Calculated properties

Task: estimate the DD-r²SCAN + one-dimensional multiphonon theory with HSE06 coupling result for C on O's site in hexagonal La2O3 in P-3m1 (net spin 1 μB at charge +5 and 0 μB at charge +4, in a metastable form at charge +4) (remark: one charge is never the lowest (negative U); an unsure charge correction; other routes probably dominate; such values missed their lab check badly, and real capture can be far faster).
Answer: direct multiphonon capture cross-section at 300 K (electron capture at charge +5) 2.8e-19 cm²

Task: estimate the ωB97M-V//r²SCAN+rVV10 result for the reaction SiH2(g) + Cl* → SiH2Cl* (insertion in a surface bond) at a surface Sn atom next to Ge on Ge(001)-2x1:Cl (lateral cell area of 2.56 nm²) (remark: not checked against measurements; a lower path may exist).
Answer: activation barrier (from the adsorbed state) 0.12 eV and reverse barrier 1.65 eV